Calculated properties

ordered Sc0.6In0.2Al0.2N (space group I4mm) by RPBE -> effective mass of electrons 0.25 m₀
half-Heusler ScPtSb (space group F-43m), neutral Sc-on-Sb antisite, 24-atom cell by HSE -> calculated largest E_g near the Fermi energy 0.658 eV, calculated energy gap between occupied and unoccupied states 0.000 eV, net spin magnetisation per cell 2 Bohr magnetons, largest local magnetic moment (spin contribution) 0.275 Bohr magnetons
(100) AgO4I surface (space group I-42m), d_slab = 13.0 Å by HSE (remark: doubtful: the step to a band edge, which was taken from another method's bands, may not hold here) -> IP 7.68 eV
RuAl2, (10-10) film, ≈15-Å-thick layer, film plane {211} in the underlying cubic frame by GGA-PBEsol (remark: doubtful) -> electronic DOS in a window of about ±0.2 eV centered on the Fermi energy 0.585 states/eV per atom
ordered Hf0.5Zr0.5O2 (space group I41/a), neutral missing Zr atom, 24-atom supercell, elemental reference states by PET-OMat-S (machine-learned potential) -> formation energy 15.93 eV
I-Cu2WS4 by PBE+D3(BJ) -> effective mass of electrons 1.21 m₀
In6Ga6Te2SSe9 (space group P31m) by DFT-LDA -> calculated bandgap 0.15 eV
InGaSe2 (space group R3m) by PBE+D3(BJ) -> cell volume per atom 26.7 A^3/atom
(010) ordered Ga0.75Al0.25Sb surface (space group Cm), d_slab = 4.3 Å by MACE-MPA-0 (machine-learned potential) -> surface energy 0.40 J m⁻²
(110) Cs2Te surface (space group Pnma), d_slab = 9.7 Å by GGA-PBEsol -> mean nearest-neighbour distance 3.670 Å, z_max − z_min of the slab's atomic positions 8.856 Å, min. internuclear distance 3.580 Å
ZrTa4C5 (space group R-3m), B on the C site (site 3 of 3), 5% B doping by GGA-PBEsol -> lattice parameter a 3.175 Å, unit-cell parameter c 38.89 Å, average distance from the dopant site to its 6 nearest neighbors 2.254 Å, volume change per atom 0.410 %
(10-10) Pd5Ni surface (space group P-3m1), d_slab = 7.2 Å by PET-OMat-S (machine-learned potential) -> surface energy 1.50 J m⁻²
ordered Cs0.5Rb0.5NiCl3 (space group P-6m2) by GGA-PBEsol -> formation energy per atom -1.24 eV per atom
PbF2 (space group Fm-3m), (111) surface, 6.9 Å film by DFT-LDA -> conduction band minimum below the vacuum level 2.56 eV
WSeTe (space group P-3m1), sheet, layer count 3 by PBE+rVV10L (remark: doubtful) -> conduction band minimum below the vacuum level 4.16 eV
(111) L12 Fe3Ga surface, d_slab = 8.3 Å by r2SCAN+rVV10 (remark: doubtful: it includes the strain energy of another functional's geometry) -> surface energy 2.33 J m⁻²
(010) In2GaPAs2 surface (space group Cm), d_slab = 4.2 Å by revTPSS -> IP 5.22 eV
Mg3AsBi (space group Pm) by GGA-PBE -> ρ 4.247 g/cm³, mean nearest-neighbour distance 2.769 Å, average nearest-neighbor distance around Bi (CN = 6) 2.930 Å
HfTaCN (space group R3m), neutral Hf-on-Ta antisite, 28-atom cell, from the pure elements by MACE-MPA-0 (machine-learned potential) -> formation energy -1.13 eV
Li2TaSbO6 (space group R-3), neutral missing Ta atom, 40 atoms/cell by GGA-PBE -> net spin magnetisation per cell 5.002 Bohr magnetons, largest local magnetic moment (spin contribution) 0.476 Bohr magnetons
LiAlS2 (space group R3m) by GGA-PBE -> cell volume per atom 20.3 A^3/atom
SnPtSe4 (space group P2/m), As substituting for Se (next to 1 Pt and 2 Sn), 1 in 16 by DFT-LDA (remark: doubtful: it includes the strain energy of another functional's geometry) -> energy of substitution 0.79 eV
(100) FeTeS surface (space group Pmn21), d_slab = 9.0 Å by LDA+U (remark: doubtful: it includes the strain energy of another functional's geometry) -> surface energy 1.34 J m⁻²
Mg2ZnCl6 (space group C2/m), sheet, 1 ML by HSE06@PBE -> IP 9.13 eV
Pb4Sn4S4TeSe3 (space group R3m) by PET-OMat-S (machine-learned potential) -> Hill-averaged shear modulus G_H 16.62 GPa, Young's modulus E in the Hill approximation 42.59 GPa, elastic stiffness c11 64.28 GPa, elastic stiffness c12 20.50 GPa, elastic stiffness c13 23.11 GPa, elastic stiffness c33 37.96 GPa
YVAs4 (space group Pmn21), (100) surface, 3.5 Å film by DFT-LDA -> WF 4.54 eV
ordered In0.5Al0.5As0.5Sb0.5 (space group R3m), neutral antisite In on the Sb sublattice, 28-atom supercell, elemental reference states by GGA-PBE -> formation energy 1.24 eV
ordered Sn0.25Ge0.5625Si0.1875 (space group P3m1) by r²SCAN -> formation energy per atom 0.09 eV per atom
FeAl (space group Pm-3m), (110) surface, 10.3 Å film by GGA-PBEsol -> total magnetic moment per atom 0.61 μB per atom
MgZnSiO4 (space group C2/m) by r²SCAN (remark: doubtful) -> directional harmonic mean hole mass ⟨1/m_h*⟩⁻¹ 3.322 m₀
hexagonal ZnTe (space group P63mc), neutral missing Zn atom, Zn-rich chemical potentials, 36 atoms per supercell, biaxial ε_∥ = +1% in (0001) by SevenNet-0 (machine-learned potential) -> formation energy 1.61 eV
(11-20) ferroelectric LiNbO3 surface (space group R3c), d_slab = 7.7 Å by HSE06@PBE -> conduction band minimum below the vacuum level 3.49 eV [observed: LiNbO3 (R3c): electron affinity 1.5 eV]